First-principles data

nitrogen substituting for oxygen in amorphous indium gallium zinc oxide (In:Ga:Zn = 3:1:2), at an O site originally bonded to Zn at 1.94 Å, Ga at 1.95 Å, Zn at 2.06 Å, In at 2.24 Å by hybrid DFT (HSE06) (remark: a learned potential made the glass; not checked against measurements, and a related check on crystals missed; a single hole may be bound too weakly; one site in one model; may include the glass's own relaxation) => transition level below conduction band (+1/0) 0.21 eV, transition level below conduction band (0/-1) 1.25 eV, transition level above valence band (+1/0) 1.86 eV, transition level above valence band (0/-1) 0.83 eV
the gas-phase dissociation Si(OH) → Si + OH by CCSD(T)//ωB97X-D3(BJ) (remark: not checked against measurements) => bond dissociation energy at 0 K 5.02 eV
gas-phase reaction MoCpH(CO)3 + NH3 → MoCp(NH2)(CO)3 + H2 by r²SCAN-D4//PBE0-D3(BJ) (remark: not checked against measurements) => reaction enthalpy at 298 K 79.4 kJ/mol
gas-phase reaction Y(nPr)Cl2 → YCl2 + nPr by a collision-limit estimate on r²SCAN-D4//PBE0-D3(BJ) (remark: not checked against measurements) => log10 of an upper bound on the high-pressure rate constant in s⁻¹ (200 °C) -9.5, log10 of an upper bound on the high-pressure rate constant in s⁻¹ (300 °C) -4.4, log10 of an upper bound on the high-pressure rate constant in s⁻¹ (400 °C) -0.9
4H-SiC in P63mc, W on Si's site, 4H polytype, charge +1, spin 1/2, on the quasi-cubic site of Si, about Cs symmetry, nucleus: Si with 4 C at 1.88 to 1.89 Å, 3.18 Å from the atom with the most spin by r²SCAN on HSE06 geometries => net spin on the atom (in its Voronoi cell) 0.025 electrons
GaSb, point defect Zn(Ga) by r²SCAN+rVV10 with HSE06 band edges (remark: this method missed its lab check) => highest stable charge 0.00 e, lowest stable charge -1 e
BHOC(CH3)(CHC(CH3)(O))(ads) on Ir(211) by optB88-vdW//rev-vdW-DF2 (remark: the same calculation in rev-vdW-DF2 missed its lab check) => formation energy (against BH3(g), H2O(g), CH4(g) and H2(g)) 1.00 eV
CO* dissociation to C* and O* on the Ru(10-15) surface in the presence of preadsorbed oxygen (14.8 atoms/nm²), A = 1.35 nm² by optB88-vdW//rev-vdW-DF2 (remark: the same calculation in rev-vdW-DF2 missed its lab check on clean surfaces' barriers; the surface itself rearranges; the layer rearranges into a higher form than its reference, and a lower one may exist; the barrier may be too high, as the path starts above the reactants' lowest state; the search may have missed a lower arrangement of the layer) => reverse activation barrier from the separately adsorbed products 0.78 eV
gas-phase dissociative ionization e⁻ + Zn(CH2tBu)Cl → ZnCl⁺ + CH2tBu + 2 e⁻ by r²SCAN-D4//ωB97X-D3(BJ) (remark: not checked against measurements) => thermochemical threshold energy at 0 K 12.04 eV
amorphous Ga-Zn-O with Ga:Zn = 1:1, Ga atom (bonded to 4 O; 3.76 Å from the defect) at an O vacancy (charge 0; the missing O was bonded to 2 Ga and 1 Zn; nearest metals Ga at 1.4 Å, Zn at 1.8 Å, Ga at 2.1 Å, Ga at 3.3 Å and Zn at 3.3 Å) by HSE06 on r²SCAN geometries (remark: such values missed their lab check; a learned potential made the glass) => quadrupole coupling C_Q of ⁷¹Ga 14.7 MHz
amorphous Si3N4, surface groups: 4.3 NH2/nm² + 4.3 NH/nm², (ethylcyclopentadienyl)(pyrrolyl)ruthenium adsorbed on a full inhibitor layer of acetylacetone (enol) (bound by Hacac + NH2* → C5H7O2* + NH3; 3.4 per nm²), supercell area 1.16 nm², p_gas = 10 Pa by transition-state theory on HSE06-D3(BJ)//r²SCAN+rVV10 (remark: not checked against measurements; one patch of a glass that a learned potential made; the slab has a lower form; with estimated vibrations) => log10 of the equilibrium fractional coverage by the intact molecule, ignoring reactions (250 °C) -7.8
loss of one I atom from adsorbed SiI3N(CH3)2 to the surface, forming SiI2N(CH3)2* and I*, on Si-terminated TaSi2(10-12) by r²SCAN+rVV10//rev-vdW-DF2 (remark: the same calculation in rev-vdW-DF2 missed its lab check) => activation barrier from the adsorbed reactant 0.22 eV, energy of the transition state relative to the gas-phase reactant -0.73 eV
gas-phase dissociative electron attachment e⁻ + CF3COMe → CH3C(O)CF2⁻ + F, parent molecule: 1,1,1-trifluoroacetone by B2GP-PLYP-D3(BJ)//ωB97X-D3(BJ) (remark: not checked against measurements) => thermochemical threshold energy at 0 K 3.30 eV
bare Cu(111) slab, reaction RuO4 → RuO3* + O* at a full inhibitor layer of acetylacetone (enol) (bound by Hacac → C5H7O2* + ½ H2; 2.7 per nm²), less one molecule per cell,, supercell area 1.48 nm², p_gas = 10 Pa by transition-state theory on rev-vdW-DF2//r²SCAN+rVV10 (remark: not checked against measurements; the product can fall back, so it assumes a further step that takes 1 s; with estimated vibrations) => log10 of the net rate per site in s⁻¹, ignoring competing reactions (150 °C) -7.0, log10 of the net rate per site in s⁻¹, ignoring competing reactions (250 °C) -5.5, log10 of the net rate per site in s⁻¹, ignoring competing reactions (350 °C) -4.5
polar orthorhombic (Pca21) Hf0.5Zr0.5O2 with Pb on 9.38% of the cation sites and compensating vacancies on 4.69% of the O sites, stress-free, one quasi-random Zr15Hf14Pb3O61 cell, uniform polarization reversal with the polar and spacer layers swapping roles by r²SCAN+rVV10 => volume per cation site (at the transition state) 34.39 Å³, calculated band gap (at the transition state) 3.35 eV
bare TiN(100), reaction [C4H9S]* + Ru(PhEt)(Et-chd) → [C4H9S]Ru(PhEt)* + Et-chd (Ru(PhEt)(Et-chd) = (1-ethyl-1,4-cyclohexadiene)(ethylbenzene)ruthenium) at a full inhibitor layer of butanethiol (bound by BuSH → C4H9S* + ½ H2; 5.6 per nm²), 1.78 nm² cell by optB88-vdW//r²SCAN+rVV10 (remark: not checked against measurements; from a constrained structure, not a true saddle; its electronic state is in doubt; the reference layer relaxed to a lower form) => transition-state energy (relative to the separated reactants) 5.91 eV, activation barrier (from the adsorbed state) 6.63 eV
a free-standing (110) film of 8 cation layers cut from monoclinic (P21/c) Hf0.5Zr0.5O2, Hf and Zr in alternate planes, bare by r²SCAN on r²SCAN+rVV10 geometries (remark: not checked against measurements) => surface energy (mean of both faces) 1.58 J/m², energy relative to the bulk monoclinic (P21/c) phase 469.9 meV per cation, energy of the crystal that it was cut from relative to the bulk monoclinic (P21/c) phase 0.3 meV per cation, magnitude of the difference between its faces' vacuum levels 0.05 eV
the aqueous oxidation of the Si-Si bond of SiH2(OH)-SiH2SiH3 (a cluster model of silicon) by peracetic acid, 3 further explicit waters, etchant at 1 mol/L, multistep oxidation by PBE0-D3(BJ)/SMD//B3LYP-D4 (remark: this method missed its lab check; the change with temperature is unreliable) => log10 of the Eyring rate per bond in s⁻¹ (80 °C, 1 mol/L of etchant) 0.0
silicon oxycarbide (amorphous, 9 at% C, 0 at% H, model formula Si42C10O64), reaction Si-O + H2O → Si-OH + H-O of one molecule with one Si-O bond, for cleavage of one 1.68 Å bond chosen for its low transition- and final-state energies, with attack on Si bound to 3 O and 1 C, the leaving O bridging 2 Si at 125° by r²SCAN+rVV10 (remark: this method missed its lab check on reaction energies; the glass is a bond-switching model) => reaction energy (from the free gas and the empty glass, negative if favourable) -1.61 eV
gaseous AlH(nPr), name: hydrido(propyl)aluminium by ωB97M-V//ωB97X-D3(BJ) => Al 3p share of the orbital emptied by vertical ionization 49 %, Al 3s share of the orbital emptied by vertical ionization 23 %, C 2p share of the orbital emptied by vertical ionization 11 %, H 1s share of the orbital emptied by vertical ionization 9 %, share of the orbital emptied by vertical ionization that lies outside the free atoms' occupied shells 6 %, root-mean-square radius of the orbital emptied by vertical ionization 1.9 Å
CF2 precursor or reactant on a fluorinated monoclinic ZrO2(-111) surface with 18.0 fluorine atoms per nm², intact molecule, surface coverage 0.75 nm^-2 by r²SCAN+rVV10 (remark: the surface is metastable, as it has a lower form) => deformation energy of the surface 0.29 eV, deformation energy of the adsorbate 0.06 eV, interaction energy of the deformed adsorbate and surface -1.33 eV, nonlocal dispersion term of the adsorption energy -0.23 eV, zero-point energy change on adsorption 0.09 eV, highest harmonic wavenumber of the adsorbate 1322 cm-1
Si28B24N54C8H10 model of amorphous SiBCN with 8 at.% hydrogen, reaction Si-C + HBr → Si-Br + H-C of one molecule with one Si-C bond, single typical site: bond length 1.96 Å, Si under attack with 3 N and 1 C neighbors, departing C with 1 B and 3 Si neighbors and angles to the bond of 80°, 108° and 134° by PBE0-D3(BJ) on r²SCAN+rVV10 geometries (remark: the glass is a bond-switching model; this glass's gap and easiest reactions may be those of defects; the molecule splits at another bond first) => calculated gap of the cell at Γ (in the product) 3.70 eV
SiH3-SiH3 + H3PO4 reaction in water (Si–Si cleavage, cluster model of Si), direct mechanism with no adduct intermediate, 3 additional explicit waters, etchant concentration 1 mol/L by PBE0-D3(BJ)/SMD//B3LYP-D4 (remark: this method missed its lab check) => Gibbs energy barrier at 25 °C (largest rise from the reactants or any minimum reached first) 129.9 kJ/mol, log10 of the Eyring rate per bond in s⁻¹ (25 °C, 1 mol/L of etchant) -10.0
amorphous In-Zn-O with In:Zn = 1:5, Zn atom (neighbours O at 1.89, 1.95 and 2.01 Å; H at 1.71 Å; nearest metal Zn at 2.75 Å; 1.71 Å from the defect) at an O vacancy holding two H (charge 0; as two H on metals; the missing O was bonded to 1 In and 3 Zn; nearest metals Zn at 2.0 Å, Zn at 2.1 Å, In at 2.4 Å, Zn at 2.6 Å and Zn at 2.6 Å) by LAK on r²SCAN geometries (remark: such values missed their lab check; a learned potential made the glass; the sign means little, as η is near 1) => quadrupole coupling C_Q of ⁶⁷Zn 15.5 MHz, field-gradient asymmetry η 0.98